According to r2SCAN on r2SCAN+rVV10 geometries, a surface O atom (bonded to Si, and to Ga of the adsorbate; 0.5 Å below the adsorbate-free surface's top heavy atom) beside reacted GaMe3 (split into C2H6Ga (on O) and CH3 (on Si)) on a-SiO<sub>2</sub> with CH<sub>3</sub> bonded to surface Si at 4.1 groups/nm² (surface coverage 0.69 nm⁻²) (remark: one small patch, and a learned potential made the glass; other products may be lower) has a ground-state q<sub>Bader</sub>(O) of -1.47 e and a q<sub>Bader</sub>(O) with the core hole (hole charge included) of -0.84 e.